DFT results

Crystal, Symmetry, Case, Functional, Theoretical energy gap [eV], expt.
ScRhNiSn, F4̄3m, -, r2SCAN, 0.0, -
Lu₆TeO₁₂, R3̄, -, HSE12, 5.1, -
Sr₂Nb₂O₇, Cmc2₁, -3% isotropic strain within the (001) plane, HSE06, 4.5, "unstrained Sr2Nb2O7 (layered perovskite, Cmc21): band gap 3.9 eV"
Sn₃Ge₃Si₂, R3m, -, BEEF-vdW, 0.0, -
Pt₃TeSe₃S₂, Cm, -3% isotropic strain within the (010) plane, PBEsol, 0.0, -
La₆Al₂NO, Fm3̄m, -3% isotropic strain within the (110) plane, r2SCAN, 0.0, -
double perovskite Sr₂AlTaO₆, -, -, HSE06, 5.2, -
In4Al3P5As2, R3m, at 2 GPa, HSE06, 1.8, -
Y₂CuAgSe₄, Pm, "biaxially strained by +2.4% in the (001) plane, cell otherwise fixed", HSE06, 2.3, -
Fe10CoPd, P-1, -, PBEsol, 0.0, -
HfNb2MoC4, C2/m, -1.5% uniaxial strain along [001], r2SCAN, 0.0, -
Ti3Ni3GeSi2, Imm2, -, LDA, 0.7, -
HfPt₆Ge₆, P6/mmm, -, PBEsol, 0.0, -
SnSi₈C, R3m, P = 9 GPa, r2SCAN, 0.0, -
Ir₂As₃N, P2₁, cell parameters taken from Ir₂P₃N, HSE03, 0.7, -
ZnTe, Pnma, -, WC, 1.3, ZnTe (F-43m): band gap 2.26 eV (bulk)
KGaBr₆, P1, -1% uniaxial deformation along [001], PBEsol, 2.2, -
TaSnSi4CGe5, R3, -, r2SCAN, 0.0, -
MgCdC₂O₆, R3̄, cell parameters taken from MgFeC₂O₆, BLYP, 4.0, -
Cu4IrNiAl6, P4mm, on the lattice of Ru4IrNiAl6, r2SCAN+rVV10, 0.0, -
Ag₈Sn₃, C2/m, -, r2SCAN, 0.0, -
SiGe, Cm, -, LDA, 0.2, "Si0.5Ge0.5 (alloy, amorphous): optical gap 1.45 eV (film, hydrogenated a-Si,Ge:H, about 50 at.% Ge, glow discharge, Tauc plot)"
Ni₃Sb, P6₃/mmc, P = 5 GPa, HSE06, 0.0, -
perovskite YScO₃, -, -2% uniaxial deformation along [001], HSE12s, 6.8, YScO3 (amorphous): band gap 6.0 eV (film)
MgIr₂CoC, P4/mmm, -, HSE06, 0.0, -
Sb, Im-3m, at 2 GPa, HSE06, 0.0, Sb (amorphous) at ambient pressure: band gap 0.1 eV
Zr₅SnN₈, F4̄3m, -, HSE06, 2.1, -
Ir₇In, Fm3̄m, cell parameters taken from Pt₇In, N12-SX, 0.0, -
Mg2CdZnTe4, Pmm2, -, DD-RSH-CAM, 2.6, -
InGeTe₃, R3̄, -, HSE06+D3, 1.2, -
WC-type NbN, -, "[112̄0], [11̄00] shear strain component = +1.5%", LDA, 0.0, "unstrained NbN (phase not stated): band gap 0 eV (a metal, no gap)"
CuInSnTeSe₃, P1, "+2.4% [010] uniaxial strain, lateral dimensions fixed", r2SCAN, 0.6, -